YZr8Al2Pb4N4 (space group Pm); DFT-PBEsol; crystal density: 7.97 g cm⁻³; energy relative to the most stable decomposition products: 87 meV per atom; density of states at the Fermi energy: 0.37 per eV per atom
Al2 Mg2 Se3 Te2 (space group No. 164); hybrid DFT (HSE06); computed band-gap energy: 2.6 eV
Bi3 La2 Pt5 (space group No. 72); DFT (r2SCAN); atomic volume: 24 Å3/atom
Cl5 Rh1 Sn1 (space group No. 14), indium incorporated on the tin sublattice (InSn); the study of a defect (r2SCAN+rVV10, along one configuration coordinate) (remark: relaxed again to a c axis 14% shorter than its try's); defect electron-phonon coupling strength (Huang-Rhys S): 314.0
B1 N3 Sr3 (space group No. 123); hybrid DFT (HSE06); computed band-gap energy: 1.3 eV
ThMo6Se6S2 (space group R-3); r2SCAN+rVV10; magnetic moment: 0.0 μB per atom
Ge4 Hg10 Te20 Ti1 (space group No. 82); r2SCAN+rVV10; atomic volume: 33 Å3/atom
As2 Th1 (space group No. 11), (001) face; DFT (r2SCAN); NH3 adsorption energy ΔE_ads in the molecular state from r2SCAN: -1.01 eV
LiZnN (space group F-43m); r2SCAN+rVV10; shear modulus: 97 GPa; Young's modulus E: 234 GPa
Ag1 Au2 Hf2 Na1 O6 (space group No. 12), (11-1) face; DFT (r2SCAN); γ_surf: 0.9 J m-2
HgZn5O6 (space group P31m); r2SCAN+rVV10; formation energy from the elements: -1.4 eV/atom
Zn8Ti12N9 (space group P-3); DFT (r2SCAN); crystal density: 5.89 g cm⁻³; energy relative to the most stable decomposition products: 74 meV per atom; atomization energy per atom: 5.06 eV/atom; density of states at the Fermi energy: 0.42 per eV per atom
Al15 C32 Hf1 Lu17 Zr7 (space group No. 8); DFT (r2SCAN); bulk modulus: 162 GPa
Co3 Ni2 Y1 (space group No. 191); DFT (r2SCAN); atomic volume: 14 Å3/atom
La3 N6 V2 (space group No. 139); DFT (r2SCAN); magnetic moment: 0.0 μB per atom
La2Hf3N6 (space group C2/m); DFT (r2SCAN); magnetic moment: 0.0 μB per atom
Ag1 In1 Mg1 Se3 (space group No. 8); r2SCAN+rVV10; computed band-gap energy: 0.7 eV
Sc35Al12N25 (space group C2/m); DFT (r2SCAN); formation energy from the elements: -1.6 eV/atom
Re5 Sc3 W1 (space group No. 166), (01-15) face; DFT (r2SCAN); γ_surf: 2.9 J m-2
La1 Ni5 (space group No. 191), (21-30) face; DFT (LDA); γ_surf: 2.2 J m-2
Tl2CoTeO7 (space group Imma); r2SCAN+U; maximum local magnetic moment: 2.63 μB; μ0M: 0.00 T; unsigned degree of spin polarisation at EF: 0.00 %; energetic preference for ferromagnetism over the lowest-lying alternative ordering: -7 meV per magnetic atom
Sr2C3 (space group C2/m); r2SCAN+rVV10; computed band-gap energy: 0.8 eV
Bi1 Cs1 Mg1 (space group No. 194); r2SCAN+rVV10; magnetic moment: 0.0 μB per atom
Ga1 O3 Sc1 (space group No. 194), (20-21) face; DFT (r2SCAN); γ_surf: 1.4 J m-2